Simulation summary

compound  space group  functional  computed E_g (direct) [eV]
Ca2 N5 Np1 Tc1  Cmc2_1  HSE  1.09